Computed values

At the rev-vdW-DF2 level, the SiI4 crystal (molecular crystal, space group Pa-3, 8 formula units per primitive cell) (remark: this method missed its lab check on differences between like compounds; probably too high, as the crystal has no thermal expansion or disorder) shows a Δ_subS at 298 K and 1 bar of 164 J/(mol K).
According to rev-vdW-DF2, the sublimation 1/2 Al2(C6H12NO)2(Me)4(s) → AlC8H18NO(g) (C6H12NO has SMILES CC([O-])=NC(C)(C)C) (molecular crystal, space group C2) (remark: this method missed its lab check on differences between like compounds; probably too high, as the crystal has no thermal expansion or disorder) has a Δ_subS at 298 K and 1 bar of 221 J/(mol K).
At the rev-vdW-DF2 level, solid Al(hfac)3 (molecular crystal, space group P21/c, 4 formula units per primitive cell, hypothetical packing copied from the Cr analogue) (remark: this method missed its lab check on differences between like compounds; probably too high, as the crystal has no thermal expansion or disorder; a very soft mode may overstate the entropy and pressure) shows a Δ_subS at 298 K and 1 bar of 333 J/(mol K).
According to rev-vdW-DF2, the sublimation Zn2(S2CNEt2)2(Et)2(s) → Zn2(S2CNEt2)2(Et)2(g) (molecular crystal, space group P21/c, 2 formula units per primitive cell) (remark: this method missed its lab check on differences between like compounds; probably too high, as the crystal has no thermal expansion or disorder) has a Δ_subS at 298 K and 1 bar of 262 J/(mol K).
According to rev-vdW-DF2, the vaporization of solid NbOCl3 to NbOCl3(g) (chain structure, space group P-421m, 4 formula units per primitive cell) (remark: this method missed its lab check on differences between like compounds; probably too high, as the crystal has no thermal expansion or disorder; the crystal's vibrations may need more k-points) has a Δ_subS at 298 K and 1 bar of 203 J/(mol K).
At the rev-vdW-DF2 level, the sublimation Al2(C6H11O)2Cl4(s) → Al2(C6H11O)2Cl4(g) (C6H11O has SMILES [O-]C1CCCCC1) (molecular crystal, space group P-1, 1 formula unit per primitive cell) (remark: this method missed its lab check on differences between like compounds; probably too high, as the crystal has no thermal expansion or disorder) shows a Δ_subS at 298 K and 1 bar of 248 J/(mol K).
At the rev-vdW-DF2 level, solid Zr(C9H19O4Si2)2(OSiMe3)2 (C9H19O4Si2 has SMILES C[Si](C)(C)OC(=O)C=C([O-])O[Si](C)(C)C) (molecular crystal, space group C2/c, 2 formula units per primitive cell) (remark: this method missed its lab check on differences between like compounds; probably too high, as the crystal has no thermal expansion or disorder; the volume may be wrong, to judge by measurements) shows a Δ_subS at 298 K and 1 bar of 344 J/(mol K).
At the rev-vdW-DF2 level, the sublimation 1/2 Ti2(C6H18N4Si)2(NMe2)4(s) → TiC10H30N6Si(g) (C6H18N4Si has SMILES CN(C)[Si]([N-2])(N(C)C)N(C)C) (molecular crystal, space group P-1, 1 formula unit per primitive cell) (remark: this method missed its lab check on differences between like compounds; probably too high, as the crystal has no thermal expansion or disorder) shows a Δ_subS at 298 K and 1 bar of 290 J/(mol K).
At the rev-vdW-DF2 level, solid Ru(tfac)2(CO)2 (molecular crystal, space group P-1, 2 formula units per primitive cell, an ordered model of a disordered crystal) (remark: this method missed its lab check on differences between like compounds; probably too high, as the crystal has no thermal expansion or disorder) shows a Δ_subS at 298 K and 1 bar of 245 J/(mol K).
According to rev-vdW-DF2, the sublimation Ga2(C6H12NO)2(Me)4(s) → Ga2(C6H12NO)2(Me)4(g) (C6H12NO has SMILES CC([O-])=NC(C)(C)C) (molecular crystal, space group P-1, hypothetical packing copied from the Al analogue) (remark: this method missed its lab check on differences between like compounds; probably too high, as the crystal has no thermal expansion or disorder; a free molecule has an imaginary mode) has a Δ_subS at 298 K and 1 bar of 259 J/(mol K).
At the rev-vdW-DF2 level, solid Fe(C4H6)(CO)3 (C4H6 has SMILES C=CC=C) (molecular crystal, space group P212121) (remark: this method missed its lab check on differences between like compounds; probably too high, as the crystal has no thermal expansion or disorder) shows a Δ_subS at 298 K and 1 bar of 190 J/(mol K).
According to rev-vdW-DF2, solid C8H12GeO8 (SMILES CC(=O)[O][Ge]([O]C(C)=O)([O]C(C)=O)[O]C(C)=O) (molecular crystal, space group P-421c, 2 formula units per primitive cell, hypothetical packing copied from the Si analogue) (remark: this method missed its lab check on differences between like compounds; probably too high, as the crystal has no thermal expansion or disorder) has a Δ_subS at 298 K and 1 bar of 212 J/(mol K).